Relaxed structures from a DFT study of an ordered monolayer of the phosphonic acid C18H39O3P (R-PO(OH)2 → RPO3H* + ½ H2, R = octadecyl) on bare β-Mo2N(001); 3.69 molecules per nm², 2 per cell

They can include metastable forms, forms that only their symmetry keeps from distorting, and reference structures, such as a clean host or a free molecule. Many lattices were held, and may come from another functional. Learned potentials proposed many of the starting structures, and made any amorphous part.

A slab (36 C, 76 H, 24 Mo, 12 N, 6 O and 2 P atoms), relaxed in rev-vdW-DF2 with the first 18 atoms held:
156
Lattice="-3.0036 9.0108 0 -6.0072 0 0 0 0 54" pbc="T T F"
Mo -3.004 0 1
Mo -6.007 3.004 1
Mo -3.004 6.007 1
N -1.502 1.502 1.111
N -4.505 4.505 1.111
N -7.509 7.509 1.111
Mo 0 0 1.221
Mo -3.004 3.004 1.221
Mo -6.007 6.007 1.221
Mo -4.505 1.502 2.975
Mo -1.502 4.505 2.975
Mo -4.505 7.509 2.975
N -3.004 0 3.085
N -6.007 3.004 3.085
N -3.004 6.007 3.085
Mo -1.502 1.502 3.196
Mo -4.505 4.505 3.196
Mo -7.509 7.509 3.196
Mo -0.018 0.006 5.049
N -4.507 7.513 5.031
N -4.51 1.517 5.056
Mo -3.014 3.024 5.119
N -7.502 4.495 5.099
Mo -5.976 5.997 5.137
Mo -2.984 -0.001 5.282
Mo -3.014 5.999 5.298
Mo -6.003 3.017 5.372
Mo -7.479 7.545 6.91
N -6.01 0.036 7.094
Mo -4.309 1.485 7.103
Mo -1.466 1.586 7.068
Mo -4.619 4.359 7.119
Mo -4.47 7.428 7.1
Mo -1.726 4.57 7.164
N -6.029 5.971 7.217
N -2.995 3.013 7.848
H -2.979 2.998 8.885
O -5.309 3.77 9.127
O -7.566 7.709 9.144
O -4.586 1.292 9.207
O -1.049 1.833 9.151
O -2.203 5.28 9.159
O -4.066 7.131 9.174
H -7.697 8.722 9.321
P -5.681 2.352 9.627
P -2.695 6.64 9.641
H -6.637 5.744 11.24
H -3.572 1.726 11.318
C -5.658 2.308 11.439
C -2.59 6.655 11.434
H -6.202 1.383 11.704
H -6.255 3.15 11.832
H -3.228 5.822 11.78
H -6.594 7.42 11.786
H -3.042 7.588 11.817
C -7.145 6.469 11.904
C -4.231 2.265 12.021
H -3.822 3.291 12.093
H -2.186 0.76 13.04
H -5.101 5.12 13.019
H -4.677 0.588 13.305
C -7.05 5.974 13.345
C -4.156 1.564 13.381
H -7.614 5.023 13.435
C -2.718 1.314 13.84
C -5.607 5.741 13.784
H -5.061 6.705 13.803
H -2.183 2.28 13.944
H -7.548 6.687 14.033
H -4.707 2.141 14.15
H -3.541 4.198 14.728
H -3.668 8.681 14.746
H -6.169 8.582 15.041
C -2.613 0.526 15.147
H -6.044 4.093 15.109
C -5.483 5.049 15.139
C -4.036 4.769 15.538
C -1.17 0.229 15.56
H -3.48 5.723 15.616
H -0.612 1.182 15.659
H -5.975 5.661 15.921
H -3.123 1.081 15.959
H -1.963 3.151 16.413
H -8.114 7.598 16.453
H -4.465 3.039 16.763
C -3.907 3.993 16.847
H -4.613 7.495 16.764
C -4.057 8.448 16.863
C -2.459 3.703 17.235
H -1.904 4.656 17.334
C -8.619 8.153 17.269
H -5.059 0.096 17.369
H -4.403 4.558 17.662
H -4.561 9.004 17.678
H -6.388 2.069 18.1
H -6.547 6.515 18.158
H -2.884 1.948 18.431
C -2.33 2.904 18.531
H -3.046 6.404 18.469
C -2.493 7.358 18.57
C -0.882 2.615 18.923
H -6.339 3.57 19.029
C -7.054 7.066 18.976
H -6.501 8.021 19.08
H -2.832 3.454 19.352
H -2.998 7.911 19.386
H -4.812 0.977 19.796
H -4.981 5.427 19.866
H -1.31 0.856 20.11
C -0.758 1.812 20.216
H -7.486 5.312 20.167
C -6.936 6.267 20.274
C -5.319 1.523 20.616
H -4.77 2.478 20.725
C -5.491 5.977 20.682
H -4.939 6.932 20.789
H -1.264 2.358 21.037
H -7.444 6.815 21.09
H -6.249 8.895 21.506
H -3.422 4.331 21.581
H -8.755 8.774 21.801
C -5.201 0.719 21.91
H -5.928 4.222 21.871
C -5.377 5.176 21.979
C -3.758 0.433 22.32
H -3.21 1.389 22.428
C -3.934 4.885 22.393
H -3.381 5.84 22.498
H -5.714 1.266 22.726
H -5.887 5.725 22.794
H -4.691 7.812 23.238
H -1.878 3.226 23.321
H -7.197 7.689 23.509
H -4.381 3.138 23.587
C -6.652 8.647 23.619
C -3.829 4.091 23.695
C -5.211 8.366 24.044
H -1.663 0.313 24.148
C -2.391 3.798 24.12
H -1.831 4.751 24.211
H -4.169 0.185 24.429
H -4.343 4.645 24.503
H -3.107 6.774 24.993
H -6.335 2.143 25.072
H -5.642 6.618 25.241
H -2.858 2.082 25.348
C -2.291 3.027 25.437
C -5.105 7.58 25.351
C -6.856 2.731 25.847
C -3.658 7.323 25.775
H -3.123 8.271 25.949
H -6.284 3.664 25.988
H -2.793 3.608 26.234
H -5.635 8.132 26.15
H -3.603 6.731 26.703
H -0.8 2.161 26.789

A slab (36 C, 76 H, 24 Mo, 12 N, 6 O and 2 P atoms), relaxed in rev-vdW-DF2 with the first 18 atoms held:
156
Lattice="-3.0036 9.0108 0 -6.0072 0 0 0 0 54" pbc="T T F"
Mo -3.004 0 1
Mo -6.007 3.004 1
Mo -3.004 6.007 1
N -1.502 1.502 1.111
N -4.505 4.505 1.111
N -7.509 7.509 1.111
Mo 0 0 1.221
Mo -3.004 3.004 1.221
Mo -6.007 6.007 1.221
Mo -4.505 1.502 2.975
Mo -1.502 4.505 2.975
Mo -4.505 7.509 2.975
N -3.004 0 3.085
N -6.007 3.004 3.085
N -3.004 6.007 3.085
Mo -1.502 1.502 3.196
Mo -4.505 4.505 3.196
Mo -7.509 7.509 3.196
N -4.51 1.511 5.039
N -1.505 4.513 5.036
Mo -3.007 3.008 5.114
N -4.498 7.504 5.081
Mo -5.987 0 5.163
Mo -6.017 6.01 5.193
Mo -5.976 3.031 5.306
Mo -3.012 6.013 5.347
Mo -6.017 9.004 5.304
Mo -1.464 1.534 6.939
Mo -4.493 4.495 6.969
Mo -7.58 7.436 7.038
Mo -4.446 1.438 7.108
Mo -7.461 4.504 7.104
Mo -4.613 7.62 7.142
N -3.001 3.023 7.211
N -6.004 0.002 7.264
N -5.963 6.001 7.313
O -4.002 1.009 9.131
O -1.51 1.666 9.232
O -7.871 7.062 9.152
O -1.58 4.474 9.271
O -5.058 8.241 9.324
H -1.666 2.642 9.422
P -2.659 0.588 9.71
P -7.467 5.845 9.984
H -5.551 6.858 10.084
O -5.971 6.046 10.519
H -3.513 5.533 11.108
H -3.643 2.817 11.165
H -4.842 1.561 11.416
C -2.816 0.827 11.496
C -2.492 5.773 11.459
H -2.66 7.926 11.556
C -3.863 1.921 11.777
H -1.82 1.091 11.894
H -6.113 8.878 11.956
H -2.146 4.926 12.08
C -2.49 7.084 12.254
H -7.497 7.235 12.705
H -5.036 4.17 12.769
H -4.551 6.981 12.885
C -3.974 2.338 13.241
H -6.084 2.803 13.168
C -3.555 7.115 13.351
H -0.55 0.265 13.461
C -5.139 3.308 13.457
H -3.029 2.815 13.57
H -4.111 1.446 13.882
H -3.416 6.254 14.035
C -3.536 8.414 14.157
H -6.326 5.636 14.44
H -5.654 8.422 14.586
H -8.585 8.495 14.708
H -7.372 4.262 14.838
C -5.255 3.809 14.895
C -6.425 4.766 15.12
C -4.699 8.537 15.139
H -1.734 1.689 15.177
H -4.312 4.317 15.181
H -5.354 2.944 15.579
C -1.717 0.851 15.901
H -4.663 7.697 15.861
H -7.572 7.096 16.155
H -3.847 0.846 16.28
H -0.775 0.963 16.473
H -2.625 5.73 16.539
C -6.521 5.251 16.565
H -5.568 5.744 16.846
C -7.676 6.217 16.82
C -2.906 0.98 16.852
H -2.981 3.143 16.854
H -6.62 4.376 17.237
H -2.877 0.153 17.589
C -2.956 2.316 17.591
H -8.8 8.536 17.871
H -5.089 2.306 17.958
H -2.02 2.451 18.169
C -7.756 6.687 18.272
H -3.857 7.174 18.257
C -4.151 2.441 18.535
H -4.233 4.604 18.545
C -2.898 7.657 18.536
H -6.799 7.172 18.55
H -7.857 5.807 18.937
H -4.124 1.612 19.27
C -4.206 3.774 19.278
H -1.017 0.967 19.583
H -6.339 3.762 19.645
H -3.27 3.908 19.857
C -2.976 8.128 19.987
H -5.084 8.613 19.964
C -1.124 0.087 20.247
C -5.401 3.891 20.223
H -5.479 6.054 20.256
H -8.026 8.615 20.264
H -3.077 7.25 20.653
H -5.375 3.055 20.95
C -5.455 5.217 20.98
H -2.266 2.401 21.296
H -7.589 5.205 21.343
H -4.52 5.343 21.562
C -1.211 0.556 21.699
H -3.322 1.03 21.669
C -6.652 5.325 21.924
H -6.265 1.046 21.982
C -2.369 1.519 21.957
H -6.728 7.488 21.984
H -4.314 8.686 22.362
H -6.628 4.48 22.64
C -6.705 6.641 22.698
H -3.515 3.83 23.019
H -2.831 6.64 23.054
H -5.77 6.76 23.28
C -2.461 1.982 23.41
H -4.572 2.458 23.384
C -7.903 6.738 23.641
H -1.508 2.471 23.696
C -3.618 2.943 23.675
H -7.929 8.9 23.75
H -2.56 1.099 24.071
H -7.889 5.877 24.338
C -7.948 8.037 24.445
H -4.081 8.076 24.732
H -4.785 5.261 24.764
C -3.71 3.399 25.131
H -5.839 3.875 25.132
H -7.029 8.119 25.06
H -2.76 3.889 25.418
C -4.877 4.353 25.383
C -3.167 8.149 25.352
H -6.186 1.314 25.493
H -3.804 2.512 25.784
H -3.194 7.281 26.037
C -0.194 0.435 26.158
H -4.926 4.67 26.437
H -5.325 0.507 26.825
H -1.097 0.507 26.784

A slab (36 C, 76 H, 24 Mo, 12 N, 6 O and 2 P atoms), relaxed in rev-vdW-DF2 with the first 18 atoms held:
156
Lattice="-3.0036 9.0108 0 -6.0072 0 0 0 0 54" pbc="T T F"
Mo -3.004 0 1
Mo -6.007 3.004 1
Mo -3.004 6.007 1
N -1.502 1.502 1.111
N -4.505 4.505 1.111
N -7.509 7.509 1.111
Mo 0 0 1.221
Mo -3.004 3.004 1.221
Mo -6.007 6.007 1.221
Mo -4.505 1.502 2.975
Mo -1.502 4.505 2.975
Mo -4.505 7.509 2.975
N -3.004 0 3.085
N -6.007 3.004 3.085
N -3.004 6.007 3.085
Mo -1.502 1.502 3.196
Mo -4.505 4.505 3.196
Mo -7.509 7.509 3.196
N -4.518 7.519 5.044
N -4.511 1.502 5.051
N -7.502 4.496 5.054
Mo -5.997 6.017 5.143
Mo -3.024 9.006 5.14
Mo -3.005 2.995 5.191
Mo -2.985 0.015 5.319
Mo -6.037 2.989 5.343
Mo -3.01 5.998 5.297
Mo -1.461 1.533 7.032
Mo -4.567 4.474 6.964
Mo -7.458 7.534 6.956
Mo -4.47 1.491 7.117
Mo -1.646 4.59 7.112
Mo -4.426 7.413 7.11
N -6.018 5.984 7.246
N -3.001 8.997 7.221
N -3.034 3.014 7.306
O -1.245 1.782 9.148
O -1.973 5.118 9.239
O -3.989 6.851 9.166
O -4.691 1.363 9.329
O -7.537 7.578 9.341
H -7.753 8.554 9.485
O -5.586 3.703 9.734
H -6.402 4.277 9.651
P -2.635 6.421 9.717
P -5.931 2.125 9.829
H -2.029 2.932 11.329
H -4.55 7.56 11.44
C -2.829 6.226 11.509
H -0.455 0.727 11.628
C -6.194 1.795 11.574
H -3.13 5.165 11.583
H -7.842 6.296 11.982
H -5.253 1.933 12.128
C -1.332 2.655 12.142
C -3.886 7.112 12.2
H -6.928 3.599 12.545
H -5.236 5.491 12.645
H -2.583 1.02 12.747
H -3.389 7.944 12.729
H -3.847 3.212 13.094
C -2.121 1.911 13.216
C -4.74 6.317 13.195
H -6.443 7.655 13.155
C -3.208 2.753 13.875
H -4.087 5.834 13.948
C -5.798 7.16 13.91
H -1.433 1.525 13.993
H -4.542 1.102 14.275
H -7.159 5.523 14.314
H -2.745 3.601 14.418
H -5.305 7.981 14.465
C -4.072 1.937 14.833
H -5.821 3.215 14.784
C -6.665 6.344 14.872
H -8.399 7.646 14.868
C -5.159 2.744 15.537
H -3.422 1.458 15.591
H -6.012 5.847 15.616
C -7.729 7.162 15.607
H -0.441 1.053 15.938
H -3.033 5.491 16.027
H -4.694 3.581 16.094
H -7.242 7.99 16.158
C -5.993 1.896 16.495
H -1.748 3.152 16.466
C -2.557 6.326 16.579
H -4.311 7.6 16.572
H -5.325 1.428 17.245
C -1.082 2.678 17.213
H -7.895 5.85 17.321
C -3.639 7.121 17.312
H -2.369 0.98 17.59
H -4.936 5.434 17.709
H -6.633 3.513 17.781
H -3.169 7.953 17.873
H -3.676 3.069 18.148
C -1.912 1.813 18.159
C -4.47 6.267 18.272
H -6.232 7.528 18.27
H -1.243 1.335 18.902
C -3.008 2.587 18.889
H -3.799 5.789 19.012
C -5.561 7.047 19.008
H -4.295 0.886 19.254
H -6.849 5.349 19.385
H -2.55 3.416 19.464
H -5.098 7.877 19.578
C -3.836 1.714 19.83
H -5.599 2.972 19.837
C -6.388 6.179 19.957
H -8.153 7.434 19.964
H -3.165 1.23 20.566
C -4.93 2.482 20.571
H -5.715 5.696 20.692
C -7.482 6.947 20.699
H -6.222 0.782 20.923
H -2.76 5.241 21.057
H -4.467 3.304 21.153
H -7.023 7.772 21.278
C -5.756 1.601 21.507
H -1.508 2.864 21.541
C -2.302 6.067 21.638
H -4.068 7.322 21.652
H -5.083 1.104 22.232
C -0.835 2.364 22.264
H -7.636 5.581 22.37
C -3.398 6.827 22.384
H -2.131 0.667 22.608
H -4.702 5.133 22.72
H -6.373 3.18 22.849
H -2.94 7.647 22.971
C -1.658 1.477 23.197
H -3.41 2.749 23.255
C -4.229 5.941 23.313
H -5.976 7.219 23.358
H -0.981 0.971 23.913
C -2.737 2.236 23.97
H -3.559 5.433 24.033
C -5.309 6.704 24.078
H -4.03 0.535 24.29
H -6.615 5.012 24.401
H -2.264 3.039 24.57
H -4.836 7.506 24.676
C -3.564 1.339 24.891
H -5.342 2.602 24.967
C -6.148 5.818 25
H -7.92 7.092 25.055
H -2.889 0.83 25.603
C -4.644 2.1 25.658
H -5.482 5.31 25.721
C -7.231 6.588 25.754
H -5.233 1.431 26.304
H -4.2 2.879 26.299
H -7.832 5.923 26.395
H -6.789 7.365 26.399

A slab (36 C, 76 H, 24 Mo, 12 N, 6 O and 2 P atoms), relaxed in rev-vdW-DF2 with the first 18 atoms held:
156
Lattice="-3.0036 9.0108 0 -6.0072 0 0 0 0 54" pbc="T T F"
Mo -3.004 0 1
Mo -6.007 3.004 1
Mo -3.004 6.007 1
N -1.502 1.502 1.111
N -4.505 4.505 1.111
N -7.509 7.509 1.111
Mo 0 0 1.221
Mo -3.004 3.004 1.221
Mo -6.007 6.007 1.221
Mo -4.505 1.502 2.975
Mo -1.502 4.505 2.975
Mo -4.505 7.509 2.975
N -3.004 0 3.085
N -6.007 3.004 3.085
N -3.004 6.007 3.085
Mo -1.502 1.502 3.196
Mo -4.505 4.505 3.196
Mo -7.509 7.509 3.196
N -1.501 4.489 5.047
N -4.5 7.493 5.023
Mo -0.015 0.009 5.13
N -4.504 1.511 5.08
Mo -3.01 3.011 5.222
Mo -6.016 5.994 5.154
Mo -2.975 0 5.299
Mo -6.003 3.01 5.334
Mo -3.019 5.985 5.315
Mo -1.538 1.494 7.046
Mo -4.497 4.513 7.026
Mo -7.464 7.583 6.963
Mo -4.463 1.392 7.102
Mo -1.512 4.529 7.122
Mo -4.502 7.488 7.079
N -3.054 9.007 7.212
N -3.033 3.007 7.338
N -6.026 6.008 7.251
O -7.005 8.816 8.793
O -1.628 4.833 9.241
O -1.907 1.176 9.296
O -4.759 7.611 9.279
O -4.241 4.927 9.396
H -4.509 5.907 9.443
P -5.657 8.843 9.582
H -2.482 2.344 10.003
P -2.829 4.572 10.117
O -2.95 3.098 10.589
H -4.578 1.427 10.871
H -2.693 6.669 11.121
C -6.162 8.841 11.324
H -8.335 8.903 11.252
C -4.501 0.559 11.544
C -2.77 5.65 11.548
H -6.218 7.791 11.661
H -2.353 0.315 11.903
H -4.904 5.569 11.941
H -1.813 5.441 12.062
H -5.873 2.773 12.473
C -3.957 5.565 12.514
H -0.814 1.348 12.907
H -3.929 7.683 12.901
C -4.673 1.048 12.981
H -3.929 4.606 13.063
C -5.913 1.92 13.179
H -3.778 1.638 13.262
C -3.956 6.745 13.487
H -4.709 0.187 13.679
H -6.091 6.672 13.829
H -3.022 6.734 14.082
H -7.203 4.216 14.184
C -5.161 6.775 14.425
H -5.272 8.928 14.549
C -6.049 2.433 14.612
H -2.178 2.791 14.561
H -5.129 2.988 14.888
C -1.255 3.331 14.851
H -5.133 5.9 15.102
C -5.235 8.064 15.241
H -6.1 1.568 15.304
H -7.364 7.952 15.607
H -4.301 8.184 15.825
H -2.508 5.59 15.915
H -3.607 1.27 16.184
C -6.434 8.126 16.185
C -1.37 3.793 16.304
H -3.501 4.173 16.293
H -6.448 4.324 16.592
C -2.568 4.702 16.573
C -3.541 0.448 16.923
H -6.373 7.299 16.919
H -1.43 2.905 16.963
H -5.67 0.341 17.3
H -2.609 0.627 17.495
H -3.788 6.963 17.626
C -4.737 0.522 17.871
H -4.919 2.678 17.86
C -2.664 5.161 18.028
H -4.791 5.559 18.026
H -7.735 5.684 18.307
C -3.852 6.084 18.296
C -4.845 1.859 18.602
H -7.673 8.712 18.613
H -2.73 4.276 18.689
H -0.963 1.756 18.998
H -3.908 2.042 19.166
H -5.061 8.366 19.323
C -6.032 1.932 19.561
H -6.201 4.09 19.566
C -3.941 6.564 19.744
H -6.066 6.968 19.738
H -3.002 7.088 20.014
C -5.126 7.494 20.002
H -5.96 1.107 20.298
C -6.129 3.264 20.302
H -4.008 5.688 20.418
H -2.246 3.171 20.705
H -5.189 3.438 20.863
H -3.334 0.775 21.03
C -1.304 3.338 21.266
H -7.47 5.497 21.285
C -5.212 7.984 21.447
H -7.338 8.383 21.442
H -4.273 8.512 21.709
C -6.399 8.911 21.707
H -1.234 2.509 21.997
C -7.4 4.667 22.015
H -5.273 7.112 22.126
H -3.516 4.589 22.422
H -6.457 4.833 22.573
H -4.633 2.172 22.76
C -2.572 4.741 22.983
H -2.706 6.899 23.029
C -3.48 0.382 23.154
H -5.61 0.753 23.169
H -2.546 0.919 23.415
C -4.677 1.291 23.43
H -2.509 3.901 23.702
C -2.647 6.06 23.75
H -6.53 8.516 23.827
H -4.771 5.967 24.153
H -7.712 6.207 24.314
H -5.981 3.535 24.514
C -3.831 6.138 24.714
H -4.001 8.29 24.716
C -4.759 1.765 24.882
H -0.909 2.083 24.948
H -3.839 2.326 25.133
C -5.984 2.637 25.155
H -3.762 5.311 25.448
C -3.926 7.471 25.456
H -4.773 0.884 25.551
H -6.062 7.372 25.887
H -2.985 7.645 26.012
H -6.022 2.975 26.202
C -5.11 7.536 26.419
H -5.174 8.514 26.923
H -5.03 6.761 27.198
